First-principles data

Crystal; Symmetry; Theory; Magnetic moment [μ_B/atom]
N2Na2Ti; P42/mcm, No. 132; HSEsol; 0.00